Simulation summary

- a shorted capacitor of tetragonal (P4mm) KNbO3 (001) between Rh(001) electrodes, 16 cation planes thick, ending in NbO2 below and KO above, fcc Rh strained to fit the film, abrupt single-domain model, polarized toward the top interface, reached by spontaneous reversal from the opposite polarity: r2SCAN+rVV10 (remark: not checked against measurements; a band edge is near the Fermi level in r2SCAN+rVV10, so carriers may spill into the film) polarization perpendicular to the film for the geometry of its central layers, taken at zero electric field 35.8 μC/cm2, D-field in the middle of the film 35.7 μC/cm2
- shorted capacitor of wurtzite Al0.67Sc0.33N (0001) on Pt(111) and under Hf-ended HfN(111), 8 cation planes thick, ordered alloy with zigzag chains of the rarer cation, fcc Pt and rock-salt HfN strained to fit the film, abrupt single-domain model, polarized away from the top interface: r2SCAN+rVV10 (remark: not checked against measurements) out-of-plane polarization change ΔPz from the layered hexagonal phase to the film-center structure at zero field 112.9 μC/cm2, D-field in the middle of the film 116.8 μC/cm2, strain normal to the interface at the film's mid-thickness, taking bulk with the same in-plane lattice as zero 0.7 %, average out-of-plane polar off-centering of cations relative to anions in the bulk 0.50 Å